DFT results

crystal; space group; observed; theory; remark; energy of formation [eV per atom]
GeZn5O6; No. 156; -; SevenNet-0 (machine-learned potential); -; -1.3
Sr4Al2PN; No. 38; -; DFT-LDA; doubtful: it includes the strain energy of another functional's geometry; -0.6
YAl2N3; No. 164; -; DFT-LDA; -; -1.5
CuAsSe2; I-42d; CuAsSe2 (phase not stated): formation enthalpy -73.8 kJ/mol, or -0.191 eV/atom (298 K, EMF); AM05; -; 0.1
HfZr2GeO8; C222; -; MACE-MPA-0+D3(BJ) (machine-learned potential); -; -3.1
AgHgI2; P3m1; -; DFT (PBEsol); -; -0.2
Ta5VN6; P-6; -; DFT (PBEsol); -; -1.3
PbFe2HfO6; No. 146; -; DFT (PBEsol); -; -1.9